Calculated properties

r2SCAN+rVV10 gives tetragonal (P42/nmc) ZrO2:Fe with Fe at a cation-site fraction of 18.8% and compensating V_O at an O-site fraction of 4.69% (stress-free, one quasi-random Zr26Fe6O61 cell) (remark: the tetragonal cell is distorted, and is tetragonal only on average) an effective coordination number around Fe of 4.6, an average bond length of Fe of 1.970 Å, an effective coordination number around Zr of 6.6, an average bond length of Zr of 2.144 Å, an effective coordination number around O of 3.3 and an average bond length of O of 2.112 Å.